First-principles data

- trigonal Al1 Si2 Y1 (P-3m1, trigonal): DFT (r2SCAN) elastic shear modulus 41 GPa, Young's modulus E 107 GPa
- CaLaSiO3N (Pnma), (100) surface: DFT (r2SCAN) specific surface energy 1.15 J/m²
- monoclinic Al1 La2 O6 Ru1(2 1 -1) surface (P21/c, monoclinic): DFT (r2SCAN) specific surface energy 1.30 J/m²
- rhombohedral As1 S3 Sm3 (R3c, rhombohedral): hybrid DFT (HSE06) (remark: 4f levels left out) theoretical band gap 1.28 eV
- moganite (SiO2): r2SCAN+rVV10 magnetic moment per atom 0.00 μ_B/atom
- tetragonal Ag1 Al2 Li1 Se4 (I-4, tetragonal): hybrid DFT (HSE06) theoretical band gap 3.19 eV
- monoclinic Bi1 In3 S6 (C2/m, monoclinic): hybrid DFT (HSE06) theoretical smallest direct gap 2.10 eV
- purple plague (AuAl2) (Fm-3m), interstitial H: revTPSS (remark: in a cell of 12 atoms) H binding energy (one added atom) -1.05 eV, lattice volume expansion due to a single hydrogen interstitial 3.0 Å3
- tetragonal Al1 Ge1 Mn1 (P4mm, tetragonal): DFT (r2SCAN) mass density 5.63 g/cm^3, E_compound − E_competing phases 96 meV/atom, cohesive energy Ec 3.69 eV per atom, total DOS at the Fermi energy 0.28 per eV per atom [lab value: Al1 Ge1 Mn1 (tetragonal, P4/nmm): density = 5.65 g/cm³]
- triclinic Ca8 Fe1 O39 Ta10 Ti1 Tl4 (P1, triclinic): hybrid DFT (HSE06) theoretical smallest direct gap 1.84 eV
- Zr4Co2C (Fd-3m): a learned potential, on slabs that it relaxed and DFT didn't mean surface energy γ of the equilibrium morphology (slabs relaxed by ML force field, not by DFT) 2.38 J/m², area fraction of the dominant facet family in the Wulff shape (MLIP-relaxed slabs, no DFT relaxation) 41 %, flatness of the Wulff polyhedron based on surface slabs relaxed only with a machine-learned force field 1, elongation of the Wulff construction from slabs optimized with a machine learning interatomic potential but not with DFT 1, sphericity Ψ of the Wulff construction from slabs optimized with a machine-learned interatomic potential and not with DFT 0.98
- CrOF (P-3): r2SCAN+U+rVV10 energy of exfoliation 19.2 meV/Å^2
- tetragonal S3 Sr2 Y1 (I4/mmm, tetragonal): DFT (PBEsol) volume 24.0 Å³/atom
- monoclinic Be1 O4 V2 (P21/c, monoclinic): r2SCAN+U magnetic moment per atom 0.57 μ_B/atom
- orthorhombic O2 Ti1 (Cmce, orthorhombic): DFT (r2SCAN) elastic shear modulus 66 GPa, Young's modulus E 178 GPa [lab value: O2 Ti1 (rutile, P42/mnm): shear modulus = 112.44 GPa (single crystal, 298 K, Hill average from single-crystal constants, ultrasonic pulse); O2 Ti1 (tetragonal): Young's modulus = 283 GPa]
- monoclinic Ag3 Cu1 Pt4(0 0 1) surface (P2/m, monoclinic): r2SCAN+rVV10 specific surface energy 1.59 J/m²
- monoclinic Bi1 O4 Sc1(1 0 0) surface (P2/c, monoclinic), on: anion: DFT (r2SCAN) E_ads(H) on an anion -1.58 eV
- triclinic Ga2 S5 Zn2 (P1, triclinic): DFT (r2SCAN) mass density 3.83 g/cm^3, E_compound − E_competing phases 35 meV/atom, cohesive energy Ec 3.48 eV per atom
- cubic Ni1 O8 Tc2 (P213, cubic): r2SCAN+U theoretical band gap 3.47 eV
- triclinic Cu1 Mo2 O7 (P-1, triclinic): r2SCAN+U volume 14.1 Å³/atom
- SiB2O5 (P212121): DFT (r2SCAN) formation energy from the elements -2.64 eV per atom
- Ti3Ir2AlB4 (P63/mmc): DFT (r2SCAN) volume 11.1 Å³/atom
- Sr2Y3O3N2 (I4/mmm): r2SCAN+rVV10 formation energy from the elements -2.63 eV per atom
- Fe3PtB2 (P-1): DFT (r2SCAN) formation energy from the elements -0.22 eV per atom
- tetragonal Cd3 Hg2 S4 Te1 (I-4m2, tetragonal): r2SCAN+rVV10 theoretical band gap 0.19 eV
- triclinic Li1 N4 Si6 (P1, triclinic): DFT (r2SCAN) volume 12.9 Å³/atom
- Ti4Hg2SiC2 (P63/mmc): DFT (r2SCAN) magnetic moment per atom 0.00 μ_B/atom
- monoclinic Ba1 C3 Sr1 (Cm, monoclinic): r2SCAN+rVV10 bulk modulus K 58 GPa
- Ca3AlO (Pm-3m), (211) surface: DFT (r2SCAN) specific surface energy 0.91 J/m²
- trigonal Ba1 Hf2 N3 (P-3m1, trigonal): DFT (PBEsol) bulk modulus K 176 GPa
- Ti2Ge2Nb2N3 (P-3m1), (0001) surface: DFT (r2SCAN) specific surface energy 0.67 J/m²
- hexagonal Ga3 Mn1 Y5 (P63/mcm, hexagonal): DFT (r2SCAN) maximum local moment m_max 4.31 Bohr magnetons, saturation magnetization 0.00 T, absolute spin polarisation at the Fermi level 0.00 %, energy of the lowest non-ferromagnetic order relative to the ferromagnetic state -47 meV per magnetic atom